Calculated properties

Formula  Space group  System  lab value  Theory  Remark  Result
(100) BaMg2As2 surface  #139  slab thickness = 8.6 Å  -  GGA-PBEsol  -  surface energy per unit area 0.91 J/m²
LaOH  R-3m  (11-20) surface, 10.0 Å film  -  HISS  -  calculated minimum direct band gap 4.181 eV
florenskyite (TiFeP)  -  (001) facet, slab thickness = 13.4 Å  -  optB88-vdW  -  electronic DOS in a window of about ±0.2 eV centered on the Fermi energy 0.797 states/eV per atom; spin polarization P close to the Fermi level -10.04 %; largest on-site spin moment 1.477 Bohr magnetons
V2NbMoS8  #44  Hf incorporated on the vanadium sublattice, 1 out of 4  -  rVV10  -  a 3.312 Å; cell parameter along the b axis 24.23 Å; c-axis length 5.739 Å; average of the 6 shortest interatomic distances from the doping site 2.524 Å; ΔV/V (per-atom volumes) 2.994 %
(001) CrAg8 surface  #139  slab thickness = 8.1 Å  -  r²SCAN  -  calculated bandgap energy 0.00 eV
HfTi4C5  #139  -  -  PET-MAD-S 1.6 (machine-learned potential)  -  G_Hill 175.2 GPa; modulus of elasticity (Hill average) 420.2 GPa; elastic constant C11 466.4 GPa; elastic constant C12 130.8 GPa; elastic constant C13 102.7 GPa; elastic constant C33 491.8 GPa
YHfIr2  #123  -  -  r²SCAN  -  mean atomic volume 18.7 Å^3/atom
Sc2S3  Fddd  Y substituting for Sc (site 1 of 2), 1 in 16  undoped Sc2S3 (Fddd): band gap 2.8 eV  GGA-PBEsol  -  calculated largest energy gap near the Fermi level 0.835 eV; calculated energy of the lowest unoccupied state relative to the highest occupied state 0.835 eV
Nb8As3P5  #35  neutral Nb vacancy (site 3 of 5), 32-site supercell, all Δμ = 0 relative to the elemental phases  -  vdW-DF3-opt1  doubtful: it includes the strain energy of another functional's geometry  ΔEf 4.67 eV
LiNbO3-type MgTiO3  R3c  -  -  MACE-MPA-0 (machine-learned potential)  -  G_Hill 75.82 GPa; modulus of elasticity (Hill average) 195.6 GPa; elastic constant C11 296.8 GPa; elastic constant C12 116.6 GPa; elastic constant C13 83.88 GPa; elastic constant C33 245.8 GPa
anti-Th3P4-type Y4Sb3  -  Bi incorporated on the Sb sublattice, 1 out of 12  -  GGA-PBEsol  -  substitutional energy 0.56 eV
(11-20) AgAuCuSn surface  #156  slab thickness = 8.4 Å  -  r²SCAN+D3(BJ)  doubtful  electronic DOS in a window of about ±0.2 eV centered on the Fermi energy 0.305 states/eV per atom
AgTlGeF6  #149  O incorporated on the F sublattice, 5.56% O doping  -  HSE  -  calculated largest energy gap near the Fermi level 2.585 eV; calculated energy of the lowest unoccupied state relative to the highest occupied state 2.426 eV; cell spin magnetic moment 1 Bohr magnetons; largest on-site spin moment 0.400 Bohr magnetons
(101) Rh5Ni4 surface  #139  slab thickness = 6.6 Å  -  HSE  -  work function φ 4.55 eV
HfTiS2Se2  #156  N incorporated on the S sublattice (site 2 of 4), 1 out of 12  -  HSE06+D3(BJ)  doubtful: it includes the strain energy of another functional's geometry  substitutional energy 1.34 eV
(100) InGaTe3 surface  #5  slab thickness = 12.8 Å  -  HSE  -  ⟨dNN⟩ 2.666 Å; separation of the film's two opposite outermost atomic planes 12.39 Å; shortest interatomic distance d_min 2.555 Å
FrLi2As  #59  -  -  PET-MAD-S 1.6 (machine-learned potential)  -  bulk modulus B0 19 GPa
(110) RuIr2Co surface  #123  slab thickness = 3.8 Å  -  optPBE-vdW  doubtful  magnetic moment per atom 0.32 μ_B/atom
V3PdN  #166  -  -  mBEEF  -  electronic DOS in a window of about ±0.4 eV centered on the Fermi energy 0.951 states/eV per atom
Zr2TiMoSe8  #12  2D form, 2L  -  HSE  -  calculated bandgap energy 0.00 eV
(010) Cs2BaI4 surface  #12  slab thickness = 10.2 Å  -  r²SCAN  -  calculated bandgap energy 4.10 eV
(11-20) TaW4Mo surface  #164  slab thickness = 11.2 Å  -  WC  -  work function φ 4.78 eV
Ta8PdPt  P-1  -  -  rev-vdW-DF2  -  electronic DOS in a window of about ±0.4 eV centered on the Fermi energy 0.819 states/eV per atom
CoNi2Cu  I-4m2  -  -  GGA-PBEsol  -  a 3.464 Å; c-axis length 7.076 Å
CoCrS2Br2  #11  2D form, 1-layer  -  rev-vdW-DF2  doubtful  cleaving energy 0.29 J/m²
Zr6Ga2Al  -  (10-10)-oriented film, approximately 13 Å thick, indexed in the unit cell of the ordered structure  -  HSE  -  calculated bandgap energy 0.00 eV
Mg4HfZrPb2  #123  -  -  DFT-LDA  -  electronic DOS in a window of about ±0.4 eV centered on the Fermi energy 0.514 states/eV per atom
CoSe2 (cobalt diselenide)  #227  (001) facet, slab thickness = 9.6 Å  -  GGA-PBEsol  -  electronic DOS in a window of about ±0.2 eV centered on the Fermi energy 0.768 states/eV per atom
Ba5Ta4O15  #164  -  -  HSE  doubtful: it includes the strain energy of another functional's geometry  E_f -3.12 eV atom⁻¹
(11-20) Zr2PtPdGa2 surface  #187  slab thickness = 8.9 Å  -  GGA-PBEsol  -  electronic DOS in a window of about ±0.2 eV centered on the Fermi energy 0.766 states/eV per atom
ScHfIrPd  F-43m  neutral Hf-on-Ir antisite, 32-atom cell  -  optB88-vdW  -  electronic DOS in a window of about ±0.4 eV centered on the Fermi energy 0.790 states/eV per atom
Ge3Si3N8  #9  neutral Ge vacancy (site 1 of 3), simulation box of 28 atoms  -  PBE0  -  calculated largest energy gap near the Fermi level 2.738 eV; calculated energy of the lowest unoccupied state relative to the highest occupied state 2.305 eV; cell spin magnetic moment 2 Bohr magnetons; largest on-site spin moment 0.698 Bohr magnetons